Computed values

Q: What does DFT-r2SCAN give for NaSr3Be3(BO3)3F4 (space group R3m)?
A: The bulk modulus is 83 GPa.

Q: What does DFT-r2SCAN give for Ag18CoN6Se5O18 (space group P3)?
A: The bulk modulus is 60 GPa.

Task: estimate the r2SCAN+rVV10 result for ZnGa2GeN4 (space group I-42m).
Answer: bulk modulus 196 GPa

Q: What does DFT-r2SCAN give for Cu2CdGeTe2Se2 (space group C2)?
A: The bulk modulus is 57 GPa.

Q: What does DFT-r2SCAN give for BaLu2Se4 (space group Pnma)?
A: The bulk modulus is 58 GPa.

Q: What does r2SCAN+U give for Sr2Mn2O5 (space group Pbam)?
A: The bulk modulus is 121 GPa.

Q: What does r2SCAN+rVV10 give for tetragonal PbTiO3 (space group P4mm)?
A: The bulk modulus is 90 GPa.
Measurements on it find a bulk modulus of 81.56 GPa.

Task: estimate the DFT (LDA) result for ZrBi (space group Cmcm).
Answer: bulk modulus 100 GPa

Q: What does r2SCAN+rVV10 give for Sc3As2Se (space group Immm)?
A: The bulk modulus is 93 GPa.

Task: estimate the DFT-PBEsol result for In5Bi (space group R32).
Answer: bulk modulus 44 GPa

Task: estimate the r2SCAN+rVV10 result for BiInTe (space group P-3m1).
Answer: bulk modulus 24 GPa

Q: What does DFT-r2SCAN give for Zr2TcRh (space group Fm-3m)?
A: The bulk modulus is 183 GPa.